Simulation summary

Pt4GeSi (C2/m), (010) surface, 4.0 Å film | GGA-PBE | surface energy σ 1.35 J m⁻²
LiAlF4 (lithium aluminum tetrafluoride) (P-43m), (110) surface, film thickness 8.8 Å | vdW-DF-cx | surface energy σ 0.51 J m⁻²
AlScGaN3 (I4mm), (110) surface, film thickness 8.6 Å | PET-OMat-S (machine-learned potential) | surface energy σ 0.83 J m⁻²
CaEu (P-6m2), (11-20) surface, 11.7 Å film | r²SCAN | surface energy σ 0.54 J m⁻²
SrCaNi4As4 (C2/m), (010) surface, film thickness 8.2 Å | MACE-MPA-0 (machine-learned potential) | surface energy σ 0.82 J m⁻²
Si2CGe (R3m), (11-20) surface, film thickness 6.7 Å | RPBE (remark: doubtful: it includes the strain energy of another functional's geometry) | surface energy σ 0.32 J m⁻²
ZnSb2O6 (zinc antimonate) (P4_2/mnm), (100) surface, film thickness 4.7 Å | rev-vdW-DF2 (remark: doubtful: it includes the strain energy of another functional's geometry) | surface energy σ 1.15 J m⁻²
rock-salt yttrium monosulphide (Fm-3m), (001) surface, film thickness 16.6 Å | r2SCAN+rVV10 (remark: doubtful: it includes the strain energy of another functional's geometry) | surface energy σ 0.83 J m⁻²
TaWGe2Si2 (C2/m), (100) surface, film thickness 8.2 Å | GGA-PBE | surface energy σ 1.67 J m⁻²
TiMoSi2 (Pmn2_1), (100) surface, film thickness 4.0 Å | PET-MAD-S 1.6 (machine-learned potential) | surface energy σ 1.98 J m⁻²
La2IrAgSb2 (R3m), (11-20) surface, 7.1 Å film | GGA-PBEsol (remark: doubtful: it includes the strain energy of another functional's geometry) | surface energy σ 0.96 J m⁻²
PdCo2Si6 (P-3m1), (10-11) surface, film thickness 12.4 Å | DFT-LDA | surface energy σ 1.41 J m⁻²
InAlAs2 (P-3m1), (10-10) surface, film thickness 13.3 Å | r2SCAN+D4 (remark: doubtful: it includes the strain energy of another functional's geometry) | surface energy σ 0.72 J m⁻²
Au (gold) (Fm-3m), (001) surface, film thickness 8.3 Å | EAM (force field) | surface energy σ 1.28 J m⁻²; vs lab value: Au (Fm-3m): mean surface energy 1.41 J/m² (at melting point, in vacuum, zero creep)
t-hafnium(IV) oxide, (100) surface, film thickness 14.4 Å | PET-MAD-S 1.6+D3(BJ) (machine-learned potential) | surface energy σ 1.58 J m⁻²
Sc2Ni2Sn (P4/mbm), (100) surface, film thickness 3.5 Å | r²SCAN (remark: doubtful: it includes the strain energy of another functional's geometry) | surface energy σ 1.56 J m⁻²